According to DFT-PBEsol, Y$_{2}$CuSn (space group P4/mmm) has a volume of 23 Å^3/atom.

According to N12, ordered Sr$_{0.5}$Ca$_{0.5}$ScAsO (space group Pm) has a volume of 21 Å^3/atom.